Task: estimate the r²SCAN result for cubic Al4PN3 [P-43m] (on the lattice of Ga4PN3).
Answer: calculated direct band gap 0.299 eV

Task: estimate the HSE06 result for ScGaO3 [P63/mmc] (-1.2% biaxial strain in the (11-20) plane).
Answer: calculated direct band gap 4.959 eV

Q: What does PBE give for a sheet of GeTe?
A: The calculated direct band gap is 0.921 eV.

Task: estimate the GFN1-xTB (tight binding) result for tetragonal HfTi3O8 [P-4m2] (+4.5% shear strain between [110] and [001]) (remark: doubtful: the cells may differ in a second way, such as a distortion that only some of them made, so their differences needn't come from the stated change).
Answer: calculated direct band gap 1.996 eV

Q: What does PBE0@PBE give for hexagonal SiGe [P63/mmc] (+2.4% uniaxial strain along [11-20])?
A: The calculated direct band gap is 1.630 eV.

Task: estimate the HSE03 result for monoclinic GaAl2BP4 [Pm].
Answer: calculated direct band gap 1.383 eV

Task: estimate the r²SCAN+rVV10 result for rhombohedral Li2NbBiO6 [R3].
Answer: calculated direct band gap 2.150 eV

Q: What does HSE06@PBE give for Cd2SSe [R3m]?
A: The calculated direct band gap is 1.520 eV.

Q: What does r²SCAN give for monoclinic Mg5ZnO6 [P2/m] (-3.6% uniaxial strain along [001], other dimensions held)?
A: The calculated direct band gap is 4.659 eV.

Task: estimate the GW (G0W0@LDA) result for LiH [Fm-3m] (+1.6% uniaxial strain along [111], other dimensions held).
Answer: calculated direct band gap 4.641 eV

Q: What does HSE06@PBE give for orthorhombic HfZrGe2O8 [Pmm2] (at 4 GPa)?
A: The calculated direct band gap is 2.570 eV.

Q: What does GLLB-SC give for Ga4Al2SbPAs4 [C2] (-1% biaxial strain in the (001) plane)?
A: The calculated direct band gap is 1.209 eV.

Q: What does HSE06@PBE give for a sheet of In6Te3SeS2?
A: The calculated direct band gap is 2.124 eV.

Q: What does r²SCAN+D3(BJ) give for LaAgSeTe [R3m] (remark: doubtful: the cell's symmetry or starting geometry may have kept it from a lower structure)?
A: The calculated direct band gap is 1.994 eV.

Task: estimate the HSE06@PBE result for rhombohedral Mg2SSe [R3m].
Answer: calculated direct band gap 3.546 eV

Q: What does PBEsol+D3(BJ) give for rocksalt AgCl [Fm-3m] (+1% biaxial strain in the (001) plane)?
A: The calculated direct band gap is 3.314 eV.
Measurements on unstrained AgCl (Fm-3m) find a smallest direct gap of 5.15 eV.